First-principles data

Task: estimate the r²SCAN-D4//ωB97X-D3(BJ) result for the gas-phase dissociative ionization e⁻ + GaMe2(CH2SiMe3) → GaMe(CH2SiMe3) + CH3⁺ + 2 e⁻ (remark: not checked against measurements).
Answer: Eth (thermochemical, 0 K) 13.15 eV

Q: What does PBE0-D3(BJ)//ωB97X-D3(BJ) give for the gas-phase dissociative electron attachment e⁻ + C6H5F → C6H4F (SMILES Fc1[c]cccc1) + H⁻ (parent molecule: fluorobenzene) (remark: not checked against measurements)?
A: The Eth (thermochemical, 0 K) is 4.18 eV.

Task: estimate the B2GP-PLYP-D3(BJ)//ωB97X-D3(BJ) result for the gas-phase dissociative electron attachment e⁻ + SiMe3(CH2Ph) → SiMe2(CH2Ph) + CH3⁻ (remark: not checked against measurements).
Answer: Eth (thermochemical, 0 K) 3.89 eV

Q: What does B2GP-PLYP-D3(BJ)//ωB97X-D3(BJ) give for the gas-phase ion-pair formation e⁻ + InCl2(OSiMe3) → InCl2⁻ + OSiMe3⁺ (rearranged) + e⁻ (remark: not checked against measurements)?
A: The Eth (thermochemical, 0 K) is 6.34 eV.

Task: estimate the ωB97M-V//ωB97X-D3(BJ) result for the gas-phase electron-impact dissociative ionization CH2FCl + e⁻ → Cl⁺ + CH2F + 2e⁻.
Answer: Eth (thermochemical, 0 K) 16.61 eV

Task: estimate the r²SCAN-D4//ωB97X-D3(BJ) result for the gas-phase dissociative electron attachment e⁻ + WCl3(NH2) → WCl3 + NH2⁻ (remark: not checked against measurements).
Answer: Eth (thermochemical, 0 K) 3.05 eV

Q: What does ωB97M-V//ωB97X-D3(BJ) give for the gas-phase electron-impact dissociative ionization Mo(CF3)F5 + e⁻ → F⁺ + Mo(CF3)F4 + 2e⁻ (remark: not checked against measurements)?
A: The Eth (thermochemical, 0 K) is 20.76 eV.

Q: What does r²SCAN-D4//ωB97X-D3(BJ) give for the gas-phase dissociative ionization e⁻ + GeHMe → GeMe⁺ + H + 2 e⁻ (remark: not checked against measurements)?
A: The Eth (thermochemical, 0 K) is 9.94 eV.

Task: estimate the CCSD(T)//ωB97X-D3(BJ) result for the gas-phase dissociative ionization e⁻ + SiF(OEt) → SiF⁺ + OEt + 2 e⁻ (remark: not checked against measurements; a structure keeps a stray imaginary mode).
Answer: Eth (thermochemical, 0 K) 12.37 eV

Q: What does PBE0-D3(BJ)//ωB97X-D3(BJ) give for the gas-phase dissociative electron attachment e⁻ + TeCl(NMe2) → Te(NMe2)⁻ + Cl (remark: not checked against measurements)?
A: The Eth (thermochemical, 0 K) is 1.21 eV.

Task: estimate the CCSD(T)//ωB97X-D3(BJ) result for the reaction MoF(OH)(g) + e⁻ → MoF⁺(g) + OH⁻(g) + e⁻ (remark: not checked against measurements).
Answer: Eth (thermochemical, 0 K) 10.46 eV

Task: estimate the PBE0-D3(BJ)//ωB97X-D3(BJ) result for the electron-induced fragmentation of gas-phase BeI into I⁺, a neutral beryllium atom and 2 outgoing electrons (remark: not checked against measurements).
Answer: Eth (thermochemical, 0 K) 12.95 eV

Task: estimate the r²SCAN-D4//ωB97X-D3(BJ) result for the gas-phase electron-impact dissociative ionization SiHFCl + e⁻ → H⁺ + SiFCl + 2e⁻ (remark: not checked against measurements).
Answer: Eth (thermochemical, 0 K) 15.72 eV

Task: estimate the ωB97M-V//ωB97X-D3(BJ) result for the gas-phase dissociative ionization e⁻ + SiMe2F2 → SiMe2F⁺ + F + 2 e⁻ (remark: not checked against measurements).
Answer: Eth (thermochemical, 0 K) 13.65 eV

Task: estimate the r²SCAN-D4//ωB97X-D3(BJ) result for dissociative electron capture by gaseous CHFBrI to give CHBrI⁻ and atomic fluorine (remark: not checked against measurements).
Answer: Eth (thermochemical, 0 K) 2.72 eV

Task: estimate the r²SCAN-D4//ωB97X-D3(BJ) result for the gas-phase dissociative electron attachment e⁻ + benzotriazole → C6H4N3⁻ (SMILES c1ccc2c(c1)[N]N=N2) + H (remark: not checked against measurements).
Answer: Eth (thermochemical, 0 K) 0.91 eV

Task: estimate the CCSD(T)//ωB97X-D3(BJ) result for the gas-phase dissociative ionization e⁻ + SeH(tBu) → SeH + tBu⁺ + 2 e⁻ (remark: not checked against measurements).
Answer: Eth (thermochemical, 0 K) 9.38 eV

Q: What does ωB97M-V//ωB97X-D3(BJ) give for the gas-phase dissociative ionization e⁻ + SeHPh → SePh⁺ + H + 2 e⁻ (remark: not checked against measurements)?
A: The Eth (thermochemical, 0 K) is 11.25 eV.

Q: What does B2GP-PLYP-D3(BJ)//ωB97X-D3(BJ) give for the gas-phase DEA pathway of FeBr(CO)2 with FeBr(CO)⁻ as the ionic fragment and CO as the neutral fragment (remark: not checked against measurements; a ground state's spin is unsure; spin-contaminated)?
A: The Eth (thermochemical, 0 K) is -0.53 eV.

Q: What does CCSD(T)//ωB97X-D3(BJ) give for the gas-phase dissociative electron attachment e⁻ + InMe2Br → InMeBr⁻ + CH3 (remark: not checked against measurements)?
A: The Eth (thermochemical, 0 K) is 0.43 eV.

Task: estimate the B2GP-PLYP-D3(BJ)//ωB97X-D3(BJ) result for the gas-phase dissociative ionization e⁻ + RuF(NH2) → RuF⁺ + NH2 + 2 e⁻ (remark: not checked against measurements).
Answer: Eth (thermochemical, 0 K) 11.57 eV

Task: estimate the PBE0-D3(BJ)//ωB97X-D3(BJ) result for the electron-induced heterolytic cleavage SO2Br2 → SOBr2⁺ + O⁻ in the gas phase (remark: not checked against measurements).
Answer: Eth (thermochemical, 0 K) 12.68 eV

Task: estimate the CCSD(T)//ωB97X-D3(BJ) result for gas-phase CF3⁺ formation via e⁻ + Al(CF3)Cl2 → AlCl2 + CF3⁺ + 2e⁻ (remark: not checked against measurements).
Answer: Eth (thermochemical, 0 K) 12.34 eV

Q: What does B2GP-PLYP-D3(BJ)//ωB97X-D3(BJ) give for the gas-phase dissociative ionization e⁻ + ZrCl3(NEt2) → ZrCl3⁺ + NEt2 + 2 e⁻ (remark: not checked against measurements)?
A: The Eth (thermochemical, 0 K) is 11.88 eV.